Simulation summary

With DFT-HSE06, we obtain for N on O's site next to Si on Ga's site in InGaZnO4 (P2/m) (with its cations ordered, on the O site with 2 Ga + 2 Zn neighbours at a mean 2.03 Å, net spin 1 μB at charge +3 and 0 μB at charge +2) (remark: the pair isn't bound at some charges) a transition level above valence band (+3/+2) of 0.66 eV and a transition level below conduction band (+3/+2) of 2.36 eV.

With r²SCAN+rVV10, we obtain for one Ta atom on free-standing monolayer 1H-MoS2 with one S vacancy in the upper face, at 4% biaxial tension (where it lands from below) (remark: this method missed its lab check) a height above the sheet's mid-plane of -1.75 Å.